Calculated properties

[r2SCAN+rVV10] La(0001) [P6₃/mmc]/TiC(100) [Fm3̄m]: interfacial work of separation = 2.24 J/m2, minimum atom–atom distance between film and substrate = 2.56 angstrom, Φ(La) − Φ(TiC) = -1.23 eV
[DFT-r2SCAN] C4 Nb3 Ti1 (Pm3̄m): theoretical density = 7.07 g cm⁻³, formation energy ΔEcp relative to the most competing phases = 3 meV/atom, E_coh = 7.55 eV atom⁻¹, density of states at the Fermi energy = 0.32 per eV per atom
[r2SCAN+rVV10 with HSE06 band edges] 1L-PtTeSe/1L-SnS: Ec(PtTeSe) - Ec(SnS) = -1.12 eV
[r2SCAN+rVV10 with HSE06 band edges] GaP(100) [F4̄3m] covered by ScSe(100) [Fm3̄m] (remark: this method failed a lab check: a barrier's change between two metals on one substrate): electron barrier height = 0.797 eV, hole barrier height = 1.42 eV
[r2SCAN+rVV10 with HSE06 band edges] P-4m2 Si3Ge(110) [diamond structure (100)] on Fm-3m SrO(100): Ev(Si₃Ge) - Ev(SrO) = 3.00 eV, Ec(Si₃Ge) - Ec(SrO) = -0.947 eV
[r2SCAN+rVV10] Im-3m Nb(110) on Fm-3m ZrO2(111) (remark: this method failed a lab check: work of separation): interfacial work of separation = 2.07 J/m2
[r2SCAN+rVV10] Pnma BaCu2S2(101) on I4/mmm Pr2O2Te(101): interfacial work of separation = 1.08 J/m2, minimum atom–atom distance between film and substrate = 2.58 angstrom, dipole-induced potential shift at the interface = 1.87 eV
[r2SCAN+rVV10] Cd1 Ga1 N1 O1 (Pca2₁): volume = 13 Å^3/atom
[r2SCAN+rVV10 with HSE06 band edges] Al₂O₃(011̄2) [R3̄c] covered by TaN(100) [Fm3̄m] (remark: this method failed a lab check: a barrier's change between two metals on one substrate): electron barrier height = 3.72 eV, hole barrier height = 4.47 eV
[r2SCAN+rVV10 with HSE06 band edges] Gd₂O₃(110) [Ia3̄] covered by Al(100) [Fm3̄m], fit 2 (remark: this method failed a lab check: a barrier's change between two metals on one substrate; 4f levels left out): electron barrier height = 1.23 eV, hole barrier height = 4.16 eV
[r2SCAN+rVV10] AuZn(100) [Pm3̄m]/TlAlF₄(001) [P4/mmm]: minimum atom–atom distance between film and substrate = 3.03 angstrom, dipole-induced potential shift at the interface = 0.781 eV
[r2SCAN+rVV10 with HSE06 band edges] HfS₂(0001) [P3̄m1] grown on BeTe(110) [F4̄3m]: Ev(HfS₂) - Ev(BeTe) = -1.22 eV, Ec(HfS₂) - Ec(BeTe) = -1.76 eV
[r2SCAN+rVV10] Ag(110) [Fm3̄m]/Sc₂Si₂O₇(010) [C2/m] (remark: this method failed a lab check: work of separation): interfacial work of separation = 0.830 J/m2
[r2SCAN+rVV10] Ta₃N₅(110) [Cmcm]/AlN(112̄0) [P6₃mc]: interfacial work of separation = 2.04 J/m2, minimum atom–atom distance between film and substrate = 1.86 angstrom, dipole-induced potential shift at the interface = -0.184 eV
[DFT-HSE06] ZnInAsTe (R3m): theoretical Eg = 0.9 eV
[r2SCAN+rVV10] N-ended tungsten carbide-type TaN(101̄2) with a NiAl(110) overlayer: interfacial work of separation = 2.05 J/m2, work of adhesion (capped at twice the metal surface energy) = 2.05 J/m2, equilibrium contact angle = 88.4 degrees, equilibrium interfacial distance d0 = 1.35 angstrom
[r2SCAN+rVV10 with HSE06 band edges] Fm-3m HoTe(100) on Pmc21 AlGaN2(010) [wurtzite (10-10)] (remark: this method failed a lab check: a barrier's change between two metals on one substrate; 4f levels left out): electron barrier height = 1.98 eV, hole barrier height = 2.41 eV
[r2SCAN+rVV10 with HSE06 band edges] LaInO₃(001) [Pnma] grown on Ge(110) [Fd3̄m], fit 2: Ev(LaInO₃) - Ev(Ge) = -2.69 eV, Ec(LaInO₃) - Ec(Ge) = 0.986 eV
[r2SCAN+rVV10] SrFI on In2Se3-tet: binding energy per unit area = 9.69 meV Å⁻², interlayer distance d = 3.70 angstrom, interface dipole (ID) = -0.0517 eV
[r2SCAN+rVV10] ThCl₄(101) [I4₁/amd]/Bi₂Al₄O₉(100) [Pbam], fit 2: interfacial work of separation = 0.140 J/m2, minimum atom–atom distance between film and substrate = 3.34 angstrom, dipole-induced potential shift at the interface = 0.0583 eV
[r2SCAN+rVV10 with HSE06 band edges] I4/mcm W5Si3(100) on F-43m SiC(100) (remark: this method failed a lab check: a barrier's change between two metals on one substrate): electron barrier height = 0.371 eV, hole barrier height = 1.85 eV
[r2SCAN+rVV10 with HSE06 band edges] MgSc₂S₄(110) [Fd3̄m] grown on AlSb(110) [F4̄3m]: Ev(MgSc₂S₄) - Ev(AlSb) = -2.16 eV, Ec(MgSc₂S₄) - Ec(AlSb) = -1.11 eV
[r2SCAN+rVV10 with HSE06 band edges] ZnCN₂(110) [I4̄2d] covered by Pt(110) [Fm3̄m] (remark: this method failed a lab check: a barrier's change between two metals on one substrate): electron barrier height = 2.80 eV, hole barrier height = 2.12 eV
[DFT-r2SCAN] Cd1 S5 Zn4 (P3m1): formation energy per atom = -0.9 eV atom⁻¹